Calculated properties

Calculations on a Lu2O2Se(11-20) slab (space group No. 194) (film 5.6 angstroms in thickness) with r2SCAN meta-GGA yield a surface energy of 1.19 J/m².